Crystal, Symmetry, System, Functional, Remark, Result
HfSnSe4, C2/m, "sheet, 1 layer", PBE+D3(BJ), -, work function 5.77 eV
WP, P-6m2, -, LAK, -, density of states within about 0.4 eV of the Fermi level 0.349 states/eV per atom
WS2, -, "neutral S vacancy in a sheet, 36-atom cell", DFT (PBE), -, height between the outermost atoms 3.264 Å; mean outward shift of the defect site's first shell of neighbours -0.021 Å; largest shift of a host atom 0.094 Å
YAl3P4, Cm, -, vdW-DF-C09, -, hole mass (harmonic mean over directions) 1.103 m_e
Sc2InAl3Mg3O12, Cm, -, LAK, doubtful, hole mass (harmonic mean over directions) 2.430 m_e
YScSi2O7, C2, "gallium at the silicon position, on 1 of 6 sublattice sites", HSEsol, -, theoretical widest gap near the Fermi level 4.798 eV; theoretical gap between filled and empty levels 1.588 eV; net spin moment of the cell 1 μB; largest spin moment on one atom 0.681 μB
In3Se2S, Cm, "two-dimensional crystal, 1 ML", HSE06@PBE, -, theoretical smallest direct gap 2.541 eV
CrMnTe2, P-3m1, "(11-20)-oriented surface, 8.4 Å thick film", DFT (LDA), -, net magnetic moment 2.00 μB per atom
ordered Sc0.4In0.4Al0.2N, R3m, "neutral indium vacancy (site 2 of 2), relative to the pure elements, supercell of 40 atoms", DFT (PBEsol), -, formation energy 4.50 eV
Na4SeSO8, F222, -, r2SCAN+D3(BJ)-ATM, doubtful: it includes the strain energy of another functional's geometry, energy of mixing from Na2SeO4 and Na2SO4 in the Fddd structure 3.278 meV/atom
CsBe2BO3F2, R32, "neutral boron vacancy, relative to the pure elements, supercell of 36 atoms", MACE-MPA-0 (machine-learned potential), -, formation energy 10.76 eV
α-quartz GeO2, P3221, "(0001) surface, 5.7 Å film", DFT (PBEsol), -, ionization potential 8.15 eV